Calculated properties

Compound; Space group; System; Method; Remark; Magnetization M [μB per atom]
Ni₂AuZn intermetallic; -; slab cut parallel to the (100) plane, roughly 8 angstroms thick, using the ordered phase's crystallographic axes, outermost gold atoms replaced by silver; PBEsol; doubtful: the cells may differ in a second way, such as a distortion that only some of them made, so their differences needn't come from the stated change; 0.1
Co₅NiIn₂ intermetallic; I4/mmm, #139; -; HSE06; -; 1.0
gadolinium zirconium oxide Gd₂ZrO₅; Cmcm, #63; -; r²SCAN+SOC; -; 1.7
MnAgAl₂ intermetallic; P4/mmm, #123; (110)-oriented surface, 5.9 Å thin film; r²SCAN; -; 0.8
cobalt silicide Co₅Si; P4/mmm, #123; -; r²SCAN; -; 1.3
iridium cobalt silicide Ir₃CoSi₂; Pmc2₁, #26; (110)-oriented surface, 10.4 Å thin film; r²SCAN; -; 0.3
RhCoPt2; R-3m; -; PBEsol; -; 0.6
Hf₂Ni₄ZnGa intermetallic; -; slab cut parallel to the (101̄0) plane, approximately 10 Å thick, with Co on the outermost Ni sites; r²SCAN; -; 0.2
FePt₅Zn₄ intermetallic; P4/mmm, #123; -; HSE06; -; 0.4
cesium iron selenide CsFe₂Se₃; Cmcm, #63; (110)-oriented surface, 22.1 Å thin film; r²SCAN; -; 0.8
ThCr2Si2-type HoFe2Si2; I4/mmm; -; HSE06; -; 1.2
Sc₃Mn₂IrSn₃ intermetallic; Amm2, #38; -; r²SCAN; -; 0.8